DFT results

Formula  Case  Method  Remark  Charge state with minimum formation energy at the GaAs VBM [e]  Thermodynamically stable charge state at E$_{F}$ = E$_{CBM}$ in GaAs [e]
a regular As-As bond near the interface of Al2O3 on As-terminated GaAs(001)  1.0 Å into the GaAs from interface 1, the upper As-terminated (001) face of GaAs against Al2O3  TASK  one site in one model; shallow levels aren't counted  0.00  -1